compound	case	method	remark	Si 2p core-level shift (CLS) referenced to the same atom in the defect-free cell [eV]
SiO2 layer on the (110) surface of silicon	Si atom (bonded to 1 H at 1.48 Å, 1 O at 1.77 Å and 2 Si at 2.29 to 2.30 Å; bonded to the added H; 1.0 Å into the Si from the interface) at interstitial H (charge +1; 0.1 Å into the amorphous SiO2 from the interface) in a stack	r2SCAN ΔSCF on HSE06 geometries	atoms' shifts narrowly missed their lab check; one small model of the interface; the frozen core made Si's shifts 12% too large in test molecules	0.94